triclinic AlInCu2S3Se in P1, Mn(Cu) center (site 1 of 2), 1 in 8 / DFT-LDA (remark: doubtful: the moment doesn't fit the electron count, so bands are partly filled on this k-mesh) / net spin moment of the cell 4.349 μB / largest spin moment on one atom 4.401 μB
cubic AuPd7 in Fm-3m / SevenNet-0 (machine-learned potential) / shear modulus (Hill average) 41.96 GPa / Young's modulus (Hill average) 116.1 GPa / elastic constant C11 192.8 GPa / elastic constant C12 152.5 GPa / elastic constant C44 68.25 GPa / Poisson's ratio (Hill average) 0.383
monoclinic Ir3ZrMg2 in P2/m, Ti(Zr) center, 1 in 8 / SCAN+rVV10 (remark: doubtful: it includes the strain energy of another functional's geometry) / substitution energy -0.1 eV
cubic AlCuRhTi in F-43m, V(Ti)^{0} center, 32-atom cell / HSE / density of states within about 0.4 eV of the Fermi level 0.526 states/eV per atom
MoSi2-type PdTi2 in I4/mmm, Bi(Ti) center, 25% Bi / SCAN / density of states within about 0.4 eV of the Fermi level 0.879 states/eV per atom
tetragonal SnS in I4/m / r²SCAN / formation energy -0.4 eV per atom [lab value: SnS (Pnma): formation enthalpy = -100 kJ/mol (298 K)]
CdSiP2 chalcopyrite, Ta(Cd) center, 1 in 10 / r²SCAN / net spin moment of the cell 1 μB / largest spin moment on one atom 0.437 μB
tetragonal Fe2ThSi2 in I4/mmm, (1 0 0) face, 6.0 Å film / GGA-PBEsol / net magnetic moment 0.2 μB per atom
orthorhombic Cu2Mg5Ca in Immm / PET-MAD-S 1.6 (machine-learned potential) / bulk modulus 41 GPa
orthorhombic BaSO4 in Pnma, (0 0 1) face, 10.7 Å film / DFT-LDA / calculated band gap 5.6 eV
LaPtGeSi in P21/m / r²SCAN / volume 20 Å³ per atom
rhombohedral InPd2Sr in R-3m, Sr(i)^{0} center, 32-atom cell, from the pure elements / r²SCAN / formation energy 1.2 eV
monoclinic Mo3TiTe8 in Cm, I(Te) center (site 1 of 4), 1 in 16 / HSE (remark: doubtful: it includes the strain energy of another functional's geometry) / substitution energy -0.4 eV
CaMg3Zn in P21/m, (001) surface, 7.8 Å film / HSEsol / calculated band gap 0.0 eV
Ta2CrS6 in P-31m / r²SCAN / net magnetic moment 0.2 μB per atom
tetragonal PtPd2Yb in P4/mmm / HSE12s / volume 17 Å³ per atom
orthorhombic AlAg5 in Cmmm, (0 1 0) face, 12.1 Å film / r2SCAN+D4 / work function 4.1 eV
tetragonal Ga2Se3 in I4_1md, Bi(Se) center (3-fold site), 1 in 24 / r2SCAN+rVV10 / substitution energy 2.3 eV
rhombohedral Co3Mn in R-3m, (0001) face, 15.8 Å film / HSE (remark: doubtful) / work function 4.8 eV
orthorhombic TeSe in P2_12_12_1, (0 0 1) face, 11.0 Å film / HSE (remark: doubtful) / density of states within about 0.2 eV of the Fermi level 0.207 states/eV per atom
La2YO3 in P-3m1 / GGA-PBEsol / elastic constant C33 200.5 GPa / elastic constant C44 98.80 GPa / Poisson's ratio (Hill average) 0.272 / longitudinal speed of sound in a polycrystal 5.758 km/s / transverse speed of sound in a polycrystal 3.225 km/s / elastic Debye temperature 428.8 K
CoSb2-type IrN2 / DFT-LDA / volume 9 Å³ per atom
orthorhombic SiO2 in P2_12_12_1 / MN15-L / calculated widest gap near the Fermi level 5.129 eV / calculated gap between filled and empty levels 5.129 eV [lab value: SiO2 (phase not stated): band gap = 9.0 eV (indirect)]
monoclinic In2Zn5Te4Se4 in C2 / GGA-PBEsol / mean electron effective mass 0.09 electron masses